When an ultrathin sheet of MoReS<sub>4</sub> (in-plane strain: +1%, biaxial) is calculated with r2SCAN+SOC, the DOS within ~0.2 eV of E<sub>F</sub> is 0.517 states/eV per atom. When W<sub>3</sub>Mo<sub>2</sub>Si<sub>10</sub> (space group C2/m, No. 12) (uniaxially strained by -1% along [001]) is calculated with DFT-PBEsol, the lattice constant a is 8.458 Å, the lattice parameter b is 3.208 Å, the c-axis lattice parameter is 14.85 Å, the ρ is 8.551 g/cm^3, the nearest-neighbor distance averaged over all atoms is 2.586 Å and the shortest bond length from Si to its first coordination sphere is 2.577 Å. We ran DFT-r2SCAN on Sc2InGaO6 (space group R3) (+0.5% biaxial strain in the (0001) plane) and found that its out-of-plane strain ε<sub>⊥</sub> for the (0001) orientation is -0.470 %. When WMoO<sub>6</sub> (space group Cmm2, No. 35) (+2% [100] uniaxial strain, lateral dimensions fixed) is calculated with MACE-MPA-0 (machine-learned potential), the strain-induced change in total energy is 3.088 meV per atom and the σ (uniaxial, tension positive) is 3.287 GPa.